Compound, Symmetry, Theory, Formation energy [eV per atom]
TaNb2W3, P1, DFT-PBEsol, -0.08